Compound & Space group & Case & Functional & Remark & Result \\
\hline
In$_5$N$_2$As$_2$Sb & Cm, no. 8 & - & GGA-PBEsol & - & formation energy 0.07 eV/atom \\
ordered Ge$_{0.2}$Si$_{0.8}$C & C2, no. 5 & - & GFN1-xTB (tight binding) & - & calculated widest gap near the Fermi level 0.680 eV; calculated gap between filled and empty levels 0.680 eV \\
ordered Ta$_{1.5}$Nb$_{0.5}$Mo & P4/mmm, no. 123 & (110) facet, 9.1 Å thin film & r2SCAN+SOC & - & work function 4.66 eV \\
6H-BaFeO3 & P63/mmc & As substituting for Fe (site 2 of 2), 1 in 6 & GGA-PBEsol & - & substitution energy -0.30 eV \\
SbSe$_2$ & C2/m, no. 12 & - & HSE06+D3 & - & calculated band gap 1.26 eV \\
tetragonal WO3 & P4/ncc & Ni substituting for W, 12.5% Ni & r²SCAN & - & lattice constant a 5.427 Å; lattice constant c 7.432 Å; change in volume per atom 1.078 % \\
W$_6$Ta & I4/mmm, no. 139 & (100) facet, 4.8 Å thin film & r²SCAN & - & work function 4.11 eV \\
HfPdIn & P31m & Pb substituting for In, 1 in 9 & HSE03 & - & density of states within about 0.4 eV of the Fermi level 0.401 states/eV per atom \\
Ba2La4As3N2 & I4/mmm & neutral La vacancy, 33-atom cell, from the pure elements & r²SCAN & - & formation energy 1.89 eV \\
Mn$_3$B$_2$ & P4/mbm, no. 127 & - & PET-OMat-S (machine-learned potential) & without LO-TO splitting & highest zone-center phonon 716 cm-1 \\
GaAl4N2P3 & I-4m2 & (100) surface, 5.4 Å film & MACE-MPA-0+D3(BJ) (machine-learned potential) & - & surface energy 1.33 J/m2 \\
RhIr$_2$Mg$_6$ & P$\bar{3}$m1, no. 164 & (0001) facet, 8.4 Å thin film & r²SCAN & - & work function 3.23 eV \\
CoSrTeO$_5$ & C2/c, no. 15 & (010) facet, 9.4 Å thin film & HISS & - & electron affinity 2.78 eV \\
SnIn$_2$Zr$_5$ & I4/mcm, no. 140 & germanium dopant on an indium site (GeIn), 1/8 substitution & HSE & - & substitution energy -1.75 eV \\
half-Heusler PtYbSb & - & neutral antimony antisite on the platinum site (SbPt), 24-atom supercell, elemental reference states & HSE & doubtful: it includes the strain energy of another functional's geometry & formation energy 1.39 eV \\
MnSc$_2$Mg$_2$S$_6$ & C2/m, no. 12 & (110) facet, 15.7 Å thin film & GGA-PBEsol & - & magnetic moment 0.45 μB/atom \\
SnBi$_2$CaO$_6$ & R3, no. 146 & antimony dopant on a tin site (SbSn), 1/4 substitution & HSE & doubtful: it includes the strain energy of another functional's geometry & substitution energy 2.60 eV \\
In$_2$Ag$_2$Cu$_4$Au & C2/m, no. 12 & - & DFT-LDA & doubtful: the cell and its end members may not have kept one structure & energy of mixing from AuAg6In2 and AuCu6In2 in the C2/m structure 40.09 meV/atom \\
Nb4GeSe8 & F-43m & - & HSE12 & - & calculated band gap 0.00 eV \\
Sn$_3$AsTe$_2$ & C2/m, no. 12 & - & PET-OMat-S (machine-learned potential) & - & volume 29.7 Å³/atom \\
TaMo$_2$TiS$_8$ & P$\bar{6}$m2, no. 187 & - & rVV10 & - & formation energy -1.08 eV/atom \\
β-CuCNS & P6$_3$mc, no. 186 & iron dopant on a copper site (FeCu), 1/8 substitution & GGA-PBEsol & - & substitution energy 0.94 eV \\
RbKSb2S4 & C2 & (100) surface, 7.6 Å film & AM05 & - & electron affinity 1.94 eV \\
Mo$_7$Ti & P4/mmm, no. 123 & neutral vacant titanium site (VTi), cell size N$_{atoms}$ = 32 & r2SCAN+SOC & - & density of states within about 0.4 eV of the Fermi level 0.641 states/eV per atom \\